## slab of Pca2_1 Hf0.5Zr0.5O2(111) in contact on both sides with the (111) surface of short-circuited platinum electrodes, 6 cation planes thick, ordered alloy, fcc Pt strained to fit the film, abrupt single-domain model, polarization counted from cubic fluorite, with Si in place of all the outermost cations at its top interface, at the bottom electrode
LDA on r2SCAN+rVV10 geometries results
remark: the same calculation in r2SCAN+rVV10 missed its lab check; an electrode reconstructed; rough, as the potential in the film isn't linear; includes any change in the interface's bonding
change in the electron barrier on polarization switching (pointing away from the electrode minus toward it): -0.21 eV